{"compound": "cadmium metastannate", "space_group": "R32", "system": "+0.8% biaxial strain in the (11-20) plane", "method": "PBE", "me* [mₑ]": 0.15}
{"compound": "MoNbSe2Te2", "space_group": "P3m1", "method": "r2SCAN+D3(BJ)", "volume per atom [Å3/atom]": 23.6}
{"compound": "YScN2", "space_group": "P4/mmm", "method": "PBEsol", "remark": "without LO-TO splitting", "ω_max(Γ) [cm-1]": 530}
{"compound": "Al3P2As", "space_group": "P3m1", "method": "PBE+D3(BJ)", "bulk modulus B [GPa]": 83}
{"compound": "PtRh2Ni3Al6", "space_group": "Pmm2", "method": "SevenNet-0 (machine-learned potential)", "remark": "doubtful: it relaxed to a cell whose proportions differ from the given one's by over 8%", "polycrystalline shear modulus in the Voigt-Reuss-Hill approximation [GPa]": 26.77, "Young's modulus (Voigt–Reuss–Hill average) [GPa]": 76.11}
{"compound": "ordered Hf0.5Ti0.5IrSi2", "space_group": "Pm", "system": "-2% uniaxial strain along [010]", "method": "rVV10", "density of states within about 0.2 eV of the Fermi energy [states/eV per atom]": 0.564, "energy difference ΔE with respect to the unstrained lattice [meV atom⁻¹]": 2.281, "tension-positive uniaxial stress [GPa]": -2.367}
{"compound": "Cd3SeTe2", "space_group": "C222", "method": "r2SCAN", "volume per atom [Å3/atom]": 29.5}
{"compound": "ScInO3", "space_group": "P6_3/mmc", "system": "on the lattice of ScGaO3", "method": "vdW-DF-cx", "calculated smallest valence-to-conduction band gap at the same k-point [eV]": 3.118}